Simulation summary

1. amorphous InGaZnO4, O atom (bonded to 3 Ga; 3.98 Å from the defect) at an O vacancy (charge 0; the missing O was bonded to 2 Ga and 1 Zn; nearest metals Ga at 1.6 Å, Zn at 1.6 Å, Ga at 1.7 Å, Zn at 3.1 Å and In at 3.3 Å): LAK on r2SCAN geometries (remark: such values missed their lab check; a learned potential made the glass) quadrupole coupling C_Q of ¹⁷O 5.27 MHz